Calculated properties

| Formula | System | Functional | Distance from Fe to the nearest O donor atom of the ligand [Å] | Longest bond length from Fe to the ligand's O [Å] | Distance from Fe to the nearest coordinated water oxygen [Å] | Maximum Fe–O distance to coordinated water [Å] |
|---|---|---|---|---|---|---|
| [Fe(NO₂)(H₂O)₅]2+ (solvent: water) | pentagonal bipyramidal, sextet, ligand bound by 2 O; ligand, in any protonation state: nitrite | B3LYP-D4/C-PCM with no outer waters | 2.218 | 2.232 | 2.033 | 2.156 |
| [Fe(H₃SiO₄)₂(H₂O)₄]+ in water | octahedral, sextet, ligand bound by 2 O, protonated at O ×6; ligand, in any protonation state: silicate | B3LYP-D4/C-PCM with no outer waters | 1.873 | 1.886 | 2.118 | 2.178 |